First-principles data

According to rev-vdW-DF2, the band of the antisymmetric Hf-Cl stretch of Cl bonded to Hf (one mode per cell) at the reacting site after the step Zr-O-H* + HfCl4 → Zr-O-HfCl3* + HCl (earlier: ZrCl4 binds at O-H and loses Cl as HCl, then H2O replaces the grafted group's Cl with OH, releasing HCl (three times)) on (101) surface of α-cristobalite SiO2 with 4.9 Q³ silanols/nm² (cell area 1.6 nm²) (remark: such values missed their lab check in r2SCAN+rVV10; the product may have lower forms; less sure, as it couples to atoms that were held) has a harmonic vibrational frequency of 302 1/cm.